Calculated properties

CuSbTe₂ (Pnma, no. 62), temperature: 600, bands: hse06, carriers: holes, doping: 19
functional: AMSET without the carriers' screening of phonons (r2SCAN's bands fitted to HSE06's, with spin-orbit coupling)
p-type Seebeck coefficient S (10¹⁹ cm⁻³, 600 K, AMSET): 424 μV/K
AMSET power factor S²σ at optimal hole doping at 600 K: 14.5 μW/(cm K²)
doping-optimised p-type AMSET power factor along the most favourable axis at 600 K: 28.8 μW/(cm K²)
ratio of the maximum p-type power factor along the best axis to the worst-axis power factor at the same carrier concentration (AMSET, 600 K): 6.8
maximum p-type thermoelectric figure of merit at 600 K (assumed κ_L): 0.58

Tl₂CuZnScTe₄ (R3m, no. 160), temperature: 600, bands: hse06, carriers: holes, doping: 19
functional: AMSET without the carriers' screening of phonons (r2SCAN's bands fitted to HSE06's, with spin-orbit coupling)
p-type Seebeck coefficient S (10¹⁹ cm⁻³, 600 K, AMSET): 310 μV/K
AMSET power factor S²σ at optimal hole doping at 600 K: 6.3 μW/(cm K²)
doping-optimised p-type AMSET power factor along the most favourable axis at 600 K: 8.1 μW/(cm K²)
ratio of the maximum p-type power factor along the best axis to the worst-axis power factor at the same carrier concentration (AMSET, 600 K): 3.2
maximum p-type thermoelectric figure of merit at 600 K (assumed κ_L): 0.30